When Sn_Ga-N_i in wurtzite gallium(III) nitride (P6_3mc) (charge 0, C1 but nearly Cs symmetry, local vibrational mode: the highest of 4) is calculated with r2SCAN, the KE(defect N)/KE(mode) is 0.49, the squared amplitude of the normalized mass-weighted eigenvector on one N atom at a distance of 1.57 Å from the defect N is 0.45 and the angle between the c axis and the displacement of the defect N atom is 73 degrees.

When a Si dangling bond (backed by two Si and one Ge, a model of the Pb1 centre) near the interface of SiO2 on Si0.5Ge0.5(001) coherently strained to Si (1.0 Å into the Si0.5Ge0.5 from interface 1, total charge -1, reaction: Si-H + H in a bond of the channel → bare Si + H2) is calculated with HSE06 + transition-state theory with a kT/h prefactor (remark: one path at one site in one model; the bonds that change differ from those named; this method missed its lab check), the log10 of the ZPE-corrected forward rate constant in s⁻¹ at 125 °C is -1.2 and the log10 of the ZPE-corrected forward rate constant in s⁻¹ at 400 °C is 4.8.

When a Ga atom (bonded to 4 O; to 5 O without the defect; 3.47 Å from the defect) at an O vacancy holding one H (charge -1; as H on metal; the missing O was bonded to 3 In and 1 Zn; nearest metals In at 2.1 Å, In at 2.1 Å, In at 2.4 Å, Zn at 2.4 Å and Zn at 3.0 Å) in InGaZnO4 in the amorphous phase is calculated with r2SCAN (remark: not checked against measurements; a learned potential made the glass; it may ionize in a larger cell; metals trap two of the electrons, and in HSE06 such forms are almost never as stable as charge +1; without the cell's charged background, about 0.2 eV higher per unit of positive charge; with the core hole its sign may differ), the initial-state ΔBE(Ga 1s) vs. the Ga mean in the defect-free film is 0.25 eV and the Ga 1s BE shift (initial state only, same atom, defective minus pristine) is -0.05 eV.

We ran r2SCAN on N on O's site near the interface of amorphous Al2O3 on amorphous InGa3Zn2O8 (0.2 Å into the amorphous InGa3Zn2O8 from interface 1, at a site bonded to 1 Al + 1 Ga + 1 Zn) (remark: one site in one model; a nearby site is lower; a lower state of another sort isn't counted; includes a wider rearrangement of the stack; not converged with the cell's size; an unsure charge correction; its depth differs with its charge; the same calculation in HSE06 missed its lab check) and found that its effective U for charge state +4 is 0.67 eV.

We ran transition-state theory on r²SCAN+rVV10 on the reaction O-H* + TiCp(NMe2)3 → O-Ti(C5H5)(NMe2)2* + HNMe2 (first ligand exchange) on hydroxylated Al2O3(0001) of the α phase, with 15.3 bridging OH groups per nm² (1.37 nm² cell) (remark: this method missed its lab check on barriers; a lower path may exist) and found that its decadic logarithm of the unimolecular rate constant (s⁻¹) for reaction of the adsorbed complex at 100 °C is -6.7, its decadic logarithm of the unimolecular rate constant (s⁻¹) for reaction of the adsorbed complex at 200 °C is -2.6, its decadic logarithm of the unimolecular rate constant (s⁻¹) for reaction of the adsorbed complex at 300 °C is 0.0 and its decadic logarithm of the unimolecular rate constant (s⁻¹) for reaction of the adsorbed complex at 400 °C is 1.9.

When Gd on Cd's site in wurtzite CdS (P63mc) is calculated with DD-RSH-CAM (remark: this method missed its lab check), the maximum stable charge state is 1 e and the lowest stable charge state q is 0.00 e.

When Rh(MeCp)(chd) adsorbed on Rh(100) (chd: 1,3-cyclohexadiene) is calculated with rev-vdW-DF2 (remark: this method missed its lab check on binding energies; an adsorbed state has a lower form, perhaps behind a barrier), the harmonic ΔG_ads at 200 °C, 10 Pa is -0.47 eV, the harmonic ΔG_ads at 300 °C, 10 Pa is -0.20 eV and the harmonic ΔG_ads at 400 °C, 10 Pa is 0.07 eV.

When an O atom (neighbours Ga at 2.08 Å (which has 4 O), In at 2.09 Å (5 O), In at 2.14 Å (5 O), In at 2.50 Å (6 O); 2.47 Å from the defect) at an O vacancy (charge +2; the missing O was bonded to 1 In, 1 Ga and 1 Zn; nearest metals Ga at 2.2 Å, In at 2.5 Å, Zn at 2.6 Å, In at 3.1 Å and Ga at 3.5 Å) in amorphous 3:2:1 indium-gallium-zinc oxide (1 eV broadening, energy scale calibrated to ZnO's measured peak) is calculated with LAK with a full core hole on r²SCAN geometries (remark: such values missed their lab check; a learned potential made the glass), the X-ray absorption onset E_onset at the O K edge (0.25 Mb criterion) is 531.39 eV, the spectral centroid E_c of the oxygen K-edge absorption in the range 528 to 548 eV is 538.33 eV, the energy of the 1st of 3 peaks in the oxygen K-edge X-ray absorption spectrum is 532.5 eV, the absorption peak position E_peak at the O K edge (peak 2 of 3) is 538.8 eV and the O K-edge XANES peak position (peak 3 of 3) is 545.2 eV.

We ran PBEsol on tetragonal (P42/nmc) Hf0.5Zr0.5O2 with Ti on 12.5% of the cation sites (clamped to the polar phase's (111) plane at -2% biaxial strain, in its own lowest orientation, one quasi-random Hf14Zr14Ti4O64 cell) (remark: the same calculation in r2SCAN+rVV10 missed its lab check; the tetragonal cell is distorted, and is tetragonal only on average) and found that its energy relative to the polar orthorhombic Pca2_1 film is 1.3 meV per formula unit.

We ran PBEsol on TaC (tantalum monocarbide) (Fm-3m) (in shear on (001) along [110], other stresses relaxed) (remark: not checked against measurements; in r2SCAN an instability sets in before the peak) and found that its engineering shear strain γ_m corresponding to the stress maximum is 26.6 %.

When gaseous B(iPr)3 (name: triisopropylborane) is calculated with G0W0@ωB97X-D3(BJ)//ωB97X-D3(BJ) (remark: not checked against measurements), the binding energy of occupied level 14, counted from the highest, with levels of like energy grouped is 22.2 eV, the binding energy of occupied level 15, counted from the highest, with levels of like energy grouped is 24.4 eV and the binding energy of occupied level 16, counted from the highest, with levels of like energy grouped is 25.0 eV.

We ran HSE06 on r²SCAN geometries on a Zn atom (bonded to 4 O; 3.92 Å from the defect) at interstitial H (charge +1; as a hydroxyl; nearest metals Zn at 2.4 Å, Zn at 2.5 Å, Zn at 2.5 Å, In at 2.8 Å and Zn at 2.9 Å) in amorphous In-Zn oxide (In:Zn = 2:1) (remark: such values missed their lab check; a learned potential made the glass) and found that its ⁶⁷Zn NMR quadrupolar coupling parameter C_Q is 13.7 MHz.

We ran optB86b-vdW on r²SCAN geometries on Pd solute in TiRu (Pm-3m) (rich limits set by the pure elements or spontaneous vacancies, ignoring other compounds) (remark: the same calculation in r2SCAN missed its lab check; may not be converged with the cell's size; this route is in doubt) and found that its activation energy for Ti-vacancy-mediated diffusion at equilibrium under Ru-rich conditions, referenced to the most stable site is 4.88 eV and its activation energy for Ti-vacancy-mediated diffusion at equilibrium under Ti-rich conditions, referenced to the most stable site is 9.17 eV.

When a Zn atom (bonded to 5 O; 3.69 Å from the defect) at an O vacancy holding two H (charge +2; as one H on metal and a hydroxyl; the missing O was bonded to 4 In; nearest metals In at 2.1 Å, In at 2.3 Å, In at 2.3 Å, In at 2.6 Å and Ga at 3.5 Å) in amorphous 3:1:2 indium-gallium-zinc oxide is calculated with HSE06 on r²SCAN geometries (remark: such values missed their lab check; a learned potential made the glass), the ⁶⁷Zn NMR quadrupolar coupling parameter C_Q is 18.1 MHz.

We ran r²SCAN+rVV10 on the reaction Sn-O + H2O → Sn-OH + H-O of one molecule with one Sn-O bond in ZnSnO3 glass (at one 2.15 Å bond picked for a low transition state, with the attacked Sn bonded to 6 O, and the leaving O to 2 Sn and 1 Zn at angles of 102° and 103° to the bond, in the product) (remark: a learned potential made the glass; other bonds change too; the attacked bond doesn't fully break) and found that its Bader charge on the attacked Sn atom is 2.53 e, its Bader charge of the leaving oxygen is -1.31 e, its partial charge (Bader) on the molecule's O is -1.29 e and its net Bader charge on the transferring H is 0.65 e.

We ran rev-vdW-DF2 on ring opening of adsorbed cyclo[CCCHCHCH] to adsorbed CHCHCHCC on the mixed Hf/N-terminated HfN(100) surface (remark: not checked against measurements) and found that its reaction energy at infinite separation of the adsorbed species is 0.53 eV.

We ran LAK with a full core hole on r²SCAN geometries on an O atom (of a hydroxyl; neighbours Ga at 1.90 Å (which has 4 O), In at 2.61 Å (6 O); H at 0.984 Å; 0.98 Å from the defect) at interstitial H (charge +1; as a hydroxyl; nearest metals Ga at 2.4 Å, In at 2.6 Å, In at 2.7 Å, In at 2.8 Å and In at 3.1 Å) in amorphous 2:1:3 indium-gallium-zinc oxide (1 eV broadening, energy scale calibrated to ZnO's measured peak) (remark: such values missed their lab check; a learned potential made the glass) and found that its X-ray absorption onset E_onset at the O K edge (0.25 Mb criterion) is 533.12 eV, its spectral centroid E_c of the oxygen K-edge absorption in the range 528 to 548 eV is 539.24 eV, its energy of the 1st of 3 peaks in the oxygen K-edge X-ray absorption spectrum is 537.2 eV, its absorption peak position E_peak at the O K edge (peak 2 of 3) is 539.4 eV and its O K-edge XANES peak position (peak 3 of 3) is 546.7 eV.

When Al3Sc (scandium trialuminide) (Pm-3m) (L12 structure, in shear on (110) along [1-10], other stresses relaxed) is calculated with r2SCAN (remark: this method missed its lab check), the theoretical strength in shear τ_th (first local maximum of the Cauchy stress) is 10.4 GPa and the theoretical shear strength normalised by the shear modulus is 0.124.

We ran r²SCAN + T-matrix and Boltzmann transport on Sr on Si's site in zinc-blende GeSi (F-43m) (ordered model, neutral, Sr relaxed off the site, like an interstitial beside a vacancy, 1e20 defects/cm³) (remark: this method missed its lab check; rough, as its electronic state depends on the k-points; the real, disordered material conducts heat much less well; rough, as an atom is too loosely held to be harmonic; sensitive to a small gap between the defect's levels) and found that its phonon thermal conductivity at 300 K with mean free paths limited to 20 nm by boundary scattering is 6.35 W/m·K, its phonon thermal conductivity at 300 K with mean free paths limited to 100 nm by boundary scattering is 11.0 W/m·K and its phonon thermal conductivity at 300 K with mean free paths limited to 1000 nm by boundary scattering is 16.0 W/m·K.

We ran DD-RSH-CAM on an O_i center in AlGa7As8 (F-43m) (an ordered alloy) (remark: a lower state may be missing; spin-orbit coupling matters here, and is left out; this method missed its lab check) and found that its charge-state transition level (0/-2) referenced to the VBM is 1.38 eV and its charge-state transition level (0/-2) under the CBM is 0.32 eV.

We ran optB86b-vdW on a bilayer of GaSe-type Ga2SSe (S-Ga-Ga-Se from the bottom) on PtSe2 in AbC BaaB stacking (sites lettered from the bottom, anions in capitals, strained to a common lattice) (remark: not checked against measurements) and found that its valence-band maximum (VBM) vs. vacuum above the slab is -5.379 eV and its E_CBM − E_vac (top side) is -4.136 eV.

When polar orthorhombic (Pca21) HfO2 with Y on 6.25% of the cation sites and W on 3.12% of the cation sites (stress-free, one quasi-random Hf29Y2WO64 cell, uniform polarization reversal with the polar and spacer layers swapping roles) is calculated with LDA (remark: not checked against measurements), the end-point energy difference of the switching path (final minus initial) at fixed dopant arrangement is 0.5 meV per formula unit and the ferroelectric polarization P_s along c, half of the total reversal 2P_s is 56.2 μC/cm².

We ran r2SCAN on an extra Rh atom in amorphous Hf2Si2O5N2 (charge +1, mean over cells) (remark: a learned potential made the glass) and found that its Rh Bader charge, transition-state configuration of migration is 0.42 e, its total magnetisation at the diffusion saddle point is 0.0 Bohr magnetons, its minimum Rh–neighbour separation at the saddle point of the migration path is 2.04 Å and its network deformation energy of the glass in the activated state of the diffusion hop is 1.18 eV.

When a Br_O center in β-gallia (threefold (two octahedral Ga neighbors) O site, charge +1, no free-carrier scattering, 1e20 defects/cm³, averaged over directions) is calculated with HSE06 (partly with r²SCAN force constants) + T-matrix and Boltzmann transport (remark: the same calculation in r2SCAN missed its lab check on dopants that give free carriers), the lattice thermal conductivity at 300 K with defect scattering from the mass difference only is 15.2 W/m·K.

We ran HSE06 on V_Ga near the SiO2/GaN(1-100) interface (4.3 Å into the GaN from interface 2, at a site bonded to 4 N, Fermi level at the VBM of GaN, against α-Ga) (remark: one site in one model; a hybrid's energy for a metal is a doubtful reference; not checked against measurements) and found that its formation energy, charge state 0 is 7.74 eV, its formation energy, charge state -1 is 9.10 eV, its formation energy, charge state -2 is 10.97 eV and its formation energy, charge state -3 is 13.38 eV.

We ran HSE06 on a Ca_Ti center in tetragonal barium titanium oxide (remark: the perfect host is probably unstable at 0 K) and found that its Ca–O nearest-neighbour bond length for charge 0 is 2.20 Å, its magnitude of the Ca displacement from its lattice site for defect charge 0 is 0.19 Å, its Ca–O nearest-neighbour bond length for charge -2 is 2.20 Å and its magnitude of the Ca displacement from its lattice site for defect charge -2 is 0.09 Å.

When a Ga atom (bonded to 5 O; to 4 O without the defect; 3.85 Å from the defect) at an O vacancy holding one H (charge +1; as H on metal; the missing O was bonded to 3 Ga; nearest metals Ga at 1.7 Å, Ga at 1.9 Å, Ga at 2.2 Å, In at 3.2 Å and Ga at 3.7 Å) in amorphous In-Ga oxide (In:Ga = 1:2) is calculated with LAK on r²SCAN geometries (remark: such values missed their lab check; a learned potential made the glass; includes a lasting rearrangement of the glass), the ⁷¹Ga quadrupolar coupling constant C_Q is -15.1 MHz.

When the band of the bend of OH bonded to Si (the higher in wavenumber of 2 such; one mode per cell) at the reacting site after the step Ge-O-H* + Hf(NMe2)4 → Ge-O-Hf(NMe2)3* + HNMe2 (earlier: GeCl4 binds at O-H and loses Cl as HCl, then H2O replaces the grafted group's Cl with OH, releasing HCl (three times)) on OH-terminated α-cristobalite SiO2(101) with 4.9 single Si-OH groups per nm² (1.6 nm² cell) is calculated with PBEsol (remark: not checked against measurements; the product may have lower forms; rough, from few k-points), the IR band intensity per simulation cell (sum over both field directions parallel to the surface) is 33 km/mol.

We ran harmonic transition-state theory on RPBE//rev-vdW-DF2 on I abstraction from adsorbed SiIOC(CH3)(CHC(CH3)(O)) to give adsorbed SiOC(CH3)(CHC(CH3)(O)) and adsorbed I on the Sc/Si-terminated ScSi(010) surface (axes c < a < b) and found that its log10(k_f/s⁻¹) at 200 °C is 12.2, its log10(k_f/s⁻¹) at 300 °C is 12.2, its log10(k_f/s⁻¹) at 400 °C is 12.2 and its log10 of the reverse rate constant in s⁻¹ at 300 °C, per site at unit coverages is 2.7.

We ran r²SCAN molecular dynamics on the recoil ejection of Al from the surface of pristine Al(100) (kick along the outward normal to the Al atom, which has 12 Al-Al bonds to the surface and lies 2.03 Å below the highest atom, 1.27 nm² cell at 0 K, one trajectory after a recoil of 12.36 eV) and found that its atomic-sphere magnetic moment of the Al at t = 5.79 fs is 0.00 Bohr magnetons, its atomic-sphere magnetic moment of the Al at t = 11.97 fs is 0.00 Bohr magnetons, its atomic-sphere magnetic moment of the Al at t = 17.89 fs is 0.00 Bohr magnetons, its atomic-sphere magnetic moment of the Al at t = 26.33 fs is 0.00 Bohr magnetons, its atomic-sphere magnetic moment of the Al at t = 35.3 fs is 0.00 Bohr magnetons and its atomic-sphere magnetic moment of the Al at t = 42.75 fs is 0.00 Bohr magnetons.

When N2 adsorbed on Mo(110) precovered with 1.1 PhMe per nm² (1.75 nm² cell) is calculated with rev-vdW-DF2, the shortest interfacial N–Mo bond, adsorbate N to surface Mo is 2.07 Å and the intra-adsorbate N–N bond length is 1.32 Å.

We ran rev-vdW-DF2 on the elementary step SiF2CH3* → SiFCH3* + F* on the Si-terminated (210) surface of HfSi (cell with b < c < a) (remark: this method missed its lab check) and found that its forward activation barrier from the adsorbed reactant is 0.21 eV.